Crystal  Space group  Case  Functional  Remark  Result
N5Ti4  I4/m  -  r²SCAN  -  bulk resistivity at room temperature 76.0 μΩ cm
thoreaulite (O6SnTa2)  -  -  r²SCAN  -  rms vibrational amplitude of O in the a direction at 298 K 0.080 Å; root-mean-square displacement of oxygen atoms along b at 298 K 0.082 Å; √⟨u_c²⟩ of O at 298 K 0.079 Å
Cu2InAlTe4  I-42m  -  r²SCAN+rVV10  -  root-mean-square displacement of Cu along one axis at 0 K 0.053 Å; root-mean-square displacement of In along one axis at 0 K 0.042 Å; root-mean-square displacement of Al along one axis at 0 K 0.054 Å; root-mean-square displacement of Te along one axis at 0 K 0.039 Å
CrGa2InS6  C2/c  -  r²SCAN  -  mean on-site force constant Φii of In 125 N/m; mean on-site force constant Φii of Ga 178 N/m; mean on-site force constant Φii of Cr 168 N/m; mean on-site force constant Φii of S 145 N/m
N2Sr6Te3  R-3c  600 K  r²SCAN+rVV10  -  phonon thermal conductivity in the a direction inside one 100 nm grain 0.69 W/m·K; lattice thermal conductivity along the b axis within a single 100 nm grain 0.69 W/m·K; lattice thermal conductivity κL of an individual 100 nm crystallite along the c axis 1.0 W/m·K
Li2Sb  P-62c  -  r²SCAN + spin-orbit coupling  The undoped crystal's own electrons and holes change the coefficient by 10 μV/K or more up to 10²¹ per cm³ at 300 K, up to 10²¹ at 600 K and up to 10²¹ at 900 K, and the second set's often at heavier doping and lower temperature too. Those values, of which some even have their sign reversed, hang on the overlap, and on giving electrons and holes the same relaxation time. r2SCAN can close a real gap. HSE06 gives these bands no gap  conductivity-to-relaxation-time ratio (undoped, a direction, 300 K) 7.1 ×10¹⁸ per Ω m s; conductivity-to-relaxation-time ratio (undoped, a direction, 600 K) 6.8 ×10¹⁸ per Ω m s; conductivity-to-relaxation-time ratio (undoped, a direction, 900 K) 6.9 ×10¹⁸ per Ω m s; intrinsic c-axis conductivity normalised by the relaxation time τ at 300 K 480 ×10¹⁸ per Ω m s; intrinsic c-axis conductivity normalised by the relaxation time τ at 600 K 500 ×10¹⁸ per Ω m s; intrinsic c-axis conductivity normalised by the relaxation time τ at 900 K 520 ×10¹⁸ per Ω m s
Ca2Se3Sn  P-3m1  -  r²SCAN+rVV10  -  cv at 298 K 0.331 J g⁻¹ K⁻¹
ordered Mg0.4Cd0.2Zn0.4Te  I-4m2  -  r²SCAN + spin-orbit coupling  -  intrinsic Seebeck coefficient along the a axis at 900 K -590 uV/K; c-axis Seebeck coefficient αc (undoped, T = 900 K) -854 uV/K